First-principles data

crystal; space group; case; functional; ρ [g/cm^3]; cohesive energy E_c [eV atom⁻¹]
PdK2F4; P4/mmm; no spin; r2SCAN+rVV10; 3.51; 3.81